Q: What does r2SCAN meta-GGA give for LaTiIr2Ga (space group I-4m2)?
A: The mean Bader charge (La) is 1.56 e, the mean Bader charge (Ti) is 1.42 e, the mean Bader charge (Ir) is -1.63 e and the mean Bader charge (Ga) is 0.29 e.

Q: What does r2SCAN meta-GGA give for orthorhombic Ge4Sc3Y2 (space group Pnma)?
A: The states at the Fermi level per eV per atom of its element (Y 4d) is 0.44, the states at the Fermi level per eV per atom of its element (Sc 3d) is 0.65, the states at the Fermi level per eV per atom of its element (Ge 4s) is 0.017 and the states at the Fermi level per eV per atom of its element (Ge 4p) is 0.28.

Task: estimate the r²SCAN+U result for monoclinic CrO8P2Sb (space group P2_1/m).
Answer: gap slope with pressure 41.4 meV/GPa, calculated gap slope with log volume -2.45 eV, calculated least direct gap slope with log volume -2.43 eV, log moment slope with log volume 0.03 and hydrostatic bulk modulus 59.1 GPa

Task: estimate the r²SCAN+U+rVV10 result for monoclinic Br12V2W (space group C2/m).
Answer: nearest neighbours (W–Br) 2.46 Å and nearest neighbours (V–Br) 2.49 Å

Task: estimate the r2SCAN meta-GGA result for monoclinic Ba2HfLaO6 (space group C2/m).
Answer: volume 16.7 Å³ per atom

Task: estimate the r2SCAN meta-GGA result for hexagonal Al3CuPd2Y3 (space group P-62m).
Answer: quadrupole coupling size (Al) 1.84 MHz and highest NQR line (Al) 0.547 MHz

Q: What does r2SCAN meta-GGA give for tetragonal Au2Sr2Y (space group P4/mbm)?
A: The width of hyperbolic range is 0.00 eV and the mean interband ε2 from 800 to 2500 nm is 37.

Task: estimate the r2SCAN meta-GGA result for Ru2Ir3 (space group C2/c).
Answer: wavelength (dip in reflectance) 630 nm and reflectance (dip in reflectance) 63 %

Task: estimate the r2SCAN meta-GGA result for monoclinic FeSn2Y2 (space group C2/m).
Answer: largest spin moment within a sphere 2.75 μB

Task: estimate the r2SCAN meta-GGA result for orthorhombic Ag14CuMg (space group Amm2).
Answer: field gradient Vzz (Cu) 1.77 ×10²¹ V/m², field gradient's asymmetry (Cu) 0.52, quadrupole coupling size (Cu) 9.41 MHz and highest NQR line (Cu) 4.91 MHz

Task: estimate the r²SCAN+rVV10 result for trigonal C7H3N2NaO6 (space group P3_121).
Answer: volume 10.8 Å³ per atom

Task: estimate the r²SCAN+rVV10 result for hexagonal Ba2Mg2OSb2 (space group P6_3/mmc).
Answer: bulk modulus 46 GPa

Q: What does r²SCAN+rVV10 give for triclinic C16H28Cl2N4NiO8 (space group P-1)?
A: The calculated least direct gap is 2.49 eV.

Task: estimate the r2SCAN meta-GGA result for orthorhombic FeMn5Nb6 (space group Immm).
Answer: plasma frequency 3.38 eV, rms Fermi velocity 3.85 ×10⁵ m/s, resistivity times mean free path 20.1 ×10⁻¹⁶ Ω m², lowest plasma frequency 3.34 eV, highest plasma frequency 3.43 eV and resistivity times mean free path along best axis 17.7 ×10⁻¹⁶ Ω m²

Task: estimate the HSE06 hybrid DFT result for triclinic C13H10Ag3As2NO5 (space group P-1).
Answer: calculated band gap 3.53 eV

Q: What does r²SCAN+rVV10 give for cubic Cu3HfTe4 (space group P-43m) (remark: metallic, and in good metals electrons carry most of the heat)?
A: The bulk over shear modulus is 2.05, the longitudinal sound speed is 2.95 km/s, the transverse sound speed is 1.60 km/s, the mean sound speed is 1.79 km/s, the Debye temperature is 180 K and the minimum lattice thermal conductivity is 0.39 W/(m K).

Q: What does r2SCAN meta-GGA give for hexagonal Ge3VY (space group P6_3/mmc)?
A: The colour CIELAB (L*) is 80, the colour CIELAB (a*) is 0.00, the colour CIELAB (b*) is 0.00 and the colour CIELAB (C*) is 0.00.

Q: What does r²SCAN+rVV10 give for orthorhombic Br2H2HgSe (space group Cmc2_1)?
A: The energy above hull is 28 meV/atom, the cohesive energy is 2.12 eV/atom, the density is 5.49 g/cm³ and the formation energy with spin-orbit coupling is -0.267 eV/atom.

Task: estimate the HSE06 hybrid DFT result for C6H4Cl2CuN2S (space group P21/m).
Answer: calculated band gap 2.50 eV

Q: What does HSE06 hybrid DFT give for triclinic AgF6Li2Ni (space group P1)?
A: The sizes of the largest moments within atomic spheres (Ni) is 1.74 μB and the sizes of the largest moments within atomic spheres (Ag) is 0.62 μB.

Task: estimate the r2SCAN meta-GGA result for orthorhombic Cd3O4Yb (space group Cmmm).
Answer: reflectance (450 nm) 11 %, reflectance (550 nm) 8 %, reflectance (633 nm) 6 % and reflectance (650 nm) 5 %

Task: estimate the HSE06 hybrid DFT result for monoclinic P2Se6Sn2 (space group P2_1/c).
Answer: calculated least direct gap 1.88 eV, calculated band gap with spin-orbit coupling 1.68 eV and calculated least direct gap with spin-orbit coupling 1.85 eV
When P2Se6Sn2 (P21/c) is measured, the band gap is 1.73 eV (single crystal).

Q: What does r²SCAN+rVV10 give for orthorhombic Br5In2RbSn (space group Cmc2_1)?
A: The energy above hull is 117 meV/atom, the cohesive energy is 2.86 eV/atom, the density is 4.01 g/cm³ and the formation energy with spin-orbit coupling is -0.959 eV/atom.

Task: estimate the r²SCAN+rVV10 result for Hg(AsF6)F (space group P21/c).
Answer: shear modulus 5.4 GPa, Young's modulus 14.6 GPa, Poisson ratio 0.36, density 5.39 g/cm³, hydrostatic bulk modulus 12.7 GPa and universal anisotropy index 6.6